Calculated properties

Formula & Space group & experiment & Method & Shear elastic modulus [GPa] & Modulus of elasticity in tension [GPa] \\
\hline
KNa$_3$Li$_4$O$_8$ & P$\bar{3}$m1, No. 164 & - & r2SCAN meta-GGA & 40 & 100 \\
HfSc$_5$N$_5$ & C2/m, No. 12 & - & r2SCAN meta-GGA & 146 & 350 \\
SnCa$_4$Te$_5$ & P$\bar{3}$m1, No. 164 & - & r2SCAN meta-GGA & 25 & 62 \\
LiInTe$_2$ (lithium indium telluride) & Pna2$_1$, No. 33 & - & r²SCAN+rVV10 & 11 & 30 \\
ThC$_2$N$_4$ & Fddd, No. 70 & - & r2SCAN meta-GGA & 47 & 125 \\
Pb$_3$Cs$_4$Ge & P$\bar{4}$3n, No. 218 & - & r²SCAN+rVV10 & 5 & 13 \\
HgCs$_2$SiTe$_4$ & C2/c, No. 15 & - & r²SCAN+rVV10 & 5 & 14 \\
Be$_2$AgBTe$_4$ & I$\bar{4}$2m, No. 121 & - & r2SCAN meta-GGA & 35 & 89 \\
GaAlSe3 & Pnma & - & r²SCAN+rVV10 & 22 & 57 \\
AgTaO3 & R-3c & - & r2SCAN meta-GGA & 74 & 196 \\
RhLa$_3$O$_7$ & Cmcm, No. 63 & - & r2SCAN meta-GGA & 55 & 143 \\
NaCl-type iron mononitride & - & - & r2SCAN meta-GGA & 117 & 299 \\
RuGd$_3$O$_7$ & Cmc2$_1$, No. 36 & - & r2SCAN meta-GGA & 74 & 188 \\
Zn$_4$MgS$_5$ & P3m1, No. 156 & - & r2SCAN meta-GGA & 31 & 81 \\
Al$_4$RuMo$_2$B$_2$ & Pmmm, No. 47 & - & r2SCAN meta-GGA & 124 & 308 \\
π-tin selenide & P2$_1$3, No. 198 & SnSe (Pnma): shear modulus = 9.7 GPa (ultrasonic pulse echo); SnSe (α, Pnma): Young's modulus = 39 GPa & r2SCAN meta-GGA & 12 & 31 \\
Hg$_2$Pt & P4/mmm, No. 123 & - & DFT (PBEsol) & 32 & 87 \\
TlK$_2$SbTe$_3$ & P2$_1$3, No. 198 & - & DFT (PBEsol) & 7 & 18 \\
Cu$_2$AgPSe$_4$ & I$\bar{4}$, No. 82 & - & r2SCAN meta-GGA & 21 & 57 \\
PuCsO$_4$ & P2$_1$/c, No. 14 & - & r2SCAN meta-GGA & 23 & 59 \\
V$_6$ON$_5$ & P$\bar{6}$2m, No. 189 & - & DFT (PBEsol) & 276 & 657 \\
AgBi4Cu3O4Se4 & P-42m & - & r²SCAN+rVV10 & 34 & 90 \\
Ca4LaBiTe4 & I4/m & - & r2SCAN meta-GGA & 26 & 65 \\
AlCoO$_3$ & R3c, No. 161 & - & r2SCAN meta-GGA & 166 & 411 \\